Calculated properties

We ran LAK on r²SCAN geometries on an O atom (neighbours Ga at 1.84 Å (which has 4 O), Zn at 1.94 Å (4 O), In at 2.06 Å (3 O); 2.83 Å from the defect) at an O vacancy holding one H (charge 0; as H on metal; the missing O was bonded to 2 In and 2 Zn; nearest metals Zn at 1.9 Å, In at 2.0 Å, In at 2.5 Å, Zn at 2.8 Å and In at 3.5 Å) in amorphous InGaZnO4 (cooled at 270 K/ps) (remark: not checked against measurements; a learned potential made the glass; this form is never the stable one in HSE06) and found that its one-third of the trace of the ¹⁷O hyperfine tensor is -53.6 MHz, its ¹⁷O HFC tensor principal value of least magnitude is -40.0 MHz, its intermediate-magnitude ¹⁷O A-tensor principal component is -40.8 MHz and its largest-magnitude ¹⁷O A-tensor principal component is -80.2 MHz.